Computed values

H_i defect in an MIM stack, Ru(0001)/a-Al2O3/Ru(0001), interface 1, 3.4 Å from the electrode's outermost plane, within the amorphous Al2O3, 10.5×10¹³ per cm² | hybrid DFT (HSE06) (remark: one site in one model; run without spin; only one void was searched; not checked against measurements) | E_f(E_F,electrode) relative to molecular H2 0.35 eV
MoP in P-6m2, Ni on Mo's site | optB86b-vdW on r²SCAN geometries (remark: not checked against measurements) | defect formation energy of dissolved Ni, chemical potentials fixed by bulk Ni and bulk Mo 1.52 eV
gas-phase reaction SnClI3 + HI → SnI4 + HCl | transition-state theory with Eckart tunneling on ωB97M-V//ωB97X-D3(BJ) (remark: this method missed its lab check on rates) | log₁₀ reaction probability per collision (100 °C, high-pressure limit) -16.5 | log₁₀ reaction probability per collision (200 °C, high-pressure limit) -13.9 | log₁₀ reaction probability per collision (300 °C, high-pressure limit) -12.1 | log₁₀ reaction probability per collision (400 °C, high-pressure limit) -10.9
single ZrSe2 sheet on a polar monolayer In2S3 substrate of the α-In2Se3 structure type, (1×1)/(1×1) cell, lattice mismatch taken up by the polar layer, its dipole and fourfold-coordinated side facing ZrSe2 | rev-vdW-DF2 (remark: not checked against measurements) | out-of-plane electrostatic potential difference Δφ, vacuum above minus below 1.454 V